compound & symmetry & system & functional & remark & result & expt. \\
\hline
LuOCl & P4/nmm & - & r2SCAN+D4 & - & calculated bandgap energy 5.50 eV & - \\
zinc-doped CuGaS₂ containing 40 mol% CuAlS₂, with a dopant concentration of 10^16 cm⁻³, grown at 950 °C with anion and copper shares of 1 and 1 respectively & - & - & HSE (33% exact exchange) defect energies with mass action & - & log10 of the number of compensating elementary charges per cm³ 17.33; supersaturation of the dopant -1.12 eV & - \\
elpasolite F₆NaRb₂Y & - & - & HSE06 & - & calculated bandgap energy 8.84 eV & - \\
alpha-quartz GeO2 & P3121 & (10-12) surface & r2SCAN+rVV10 & - & ionization energy (IE) calculated with a semilocal XC functional 9.41 eV; EA (semi-local DFT) 5.22 eV & - \\
ZnO doped to 10^16.7 cm⁻³ with lithium and grown at 725 °C in 10^−2 bar of hydrogen with the anion chemical potential a fraction 1 of the way from the anion-poor to the anion-rich limit & - & - & our DFT code (r2SCAN) & hydrogen from H2 or its compound with the anion, whichever gives it the lower chemical potential & EF(300 K) 0.226 eV; acceptor depth 0.234 eV; base-10 logarithm of the equilibrium solubility in cm⁻³ 20.55; supersaturation of the dopant -1.29 eV & - \\
sodium-doped SnSe with a dopant concentration of 10^19.9 cm⁻³, grown at 660 °C and anion share 1 & - & - & VASP (PBEsol with hybrid band edges) & - & common logarithm of the number of holes per cubic centimeter 19.94; acceptor depth 0.00163 eV; log10 of the number of compensating elementary charges per cm³ 16.12; base-10 logarithm of the equilibrium solubility in cm⁻³ 20.37; supersaturation of the dopant -0.205 eV & - \\
trigonal Ge₅Ni₃₁Si₇ & P321 & - & PBEsol & - & D_calc 8.44 g cm⁻³; electronic DOS g(EF) 0.64 per eV per atom & - \\
tantalum-doped MoSe₂ with a dopant concentration of 10^20.7 cm⁻³, grown at 1100 °C and anion share 0.55 & - & - & VASP (PBEsol with hybrid band edges) & - & common logarithm of the number of holes per cubic centimeter 20.70; acceptor depth 0.163 eV; supersaturation of the dopant -0.0474 eV & - \\
orthorhombic Cu₂InNbSe₄ & Ama2 & - & r2SCAN & - & calculated direct gap Eg^dir 1.52 eV & - \\
InP/Ga₃InAs₄ heterostructure with a cation-first interface and +2.5% strain in Ga₃InAs₄ & - & - & our DFT code (PBE) & positive if it keeps its carrier in the second material & valence-band offset ΔEv 0.408 eV; CBO 0.414 eV & - \\
BiZr2F11 & Ibam & - & r2SCAN & - & self-trapping energy for holes 1.30 eV; depth of the hole polaron level 4.13 eV & - \\
cubic CdPt₃ & Pm3̄m & - & PBE & - & D_calc 17.61 g cm⁻³; energy relative to the most stable decomposition products 11 meV atom⁻¹; atomization energy per atom 4.52 eV per atom; electronic DOS g(EF) 1.08 per eV per atom & - \\
orthorhombic Cu₃K₃SSe₂ & Pmmn & - & HSE06 & - & calculated bandgap energy 1.67 eV & - \\
trigonal Ge₂Rh₂Ru & P3̄m1 & - & r2SCAN & - & calculated bandgap energy 0.00 eV & - \\
trigonal AgMgPt₇ & P312 & - & PBE & - & total magnetic moment per atom 0.00 μ_B/atom & - \\
Cd–P complex in GaN & - & - & VASP (PBE) & - & defect energy level relative to the valence band maximum 0.8410 eV; temperature of the DLTS peak maximum 553 K; PL energy 2.29 eV; radiative electron capture coefficient 0.925 10⁻¹³ cm³/s & - \\
system of composition CF₂I₂ & - & - & VASP (vdW-DF2) & - & lattice energy 66.4 kJ/mol; molar volume 81.4 cm³/mol & - \\
tetragonal CsIr₂P₂ & I4/mmm & - & PBE & - & total magnetic moment per atom 0.00 μ_B/atom & - \\
orthorhombic P₂Th & Pnma & - & r2SCAN+rVV10 & - & V/N 21.8 Å3/atom & - \\
Sc2SiI2 & R-3m & - & r2SCAN+rVV10 & - & formation enthalpy -1.16 eV per atom & - \\
C49 hafnium disilicide(130) surface & Cmcm & - & PBE & - & workfunction 4.23 eV & HfSi2 (Cmcm): work function = 4.51 eV (298 K) \\
LiBaHTe & P3m1 & - & r2SCAN+rVV10 & - & calculated bandgap energy 2.82 eV & - \\
tetragonal Cl₆HoNaRb₂ & I4/m & - & HSE06 & 4f levels left out & calculated bandgap energy 6.81 eV & - \\
monoclinic Na₂CeO₃ (sodium cerate) & C2/m & - & r2SCAN+rVV10 & - & total magnetic moment per atom 0.00 μ_B/atom & - \\